Fe2Al [I4/mmm], (100) surface, 4.3 Å film / HSE / electron work function 3.74 eV